Calculated properties

We ran r2SCAN+U on NaVSi2O6 (C2/c) and found that its electron m* at 4° relative to the a axis is 21 mₑ and its electron mass parallel to the b-axis is 28 mₑ.
When K2Ga4O7 (P-31m) is calculated with DFT-r2SCAN, the energy separation between the two highest valence bands is 0.00 eV.
When AuLaSb (P63/mmc) is calculated with r2SCAN+rVV10, the shortest Au–Sb distance is 2.82 Å, the shortest La–Au distance is 3.09 Å and the shortest La–Sb distance is 3.29 Å.
When NiPTa (P21/m) is calculated with DFT-r2SCAN, the computed E_gap is 0.00 eV.